Computed values

Sb(0001)/KCl(110) by r²SCAN+rVV10 => equilibrium interface separation d_eq 3.22 angstrom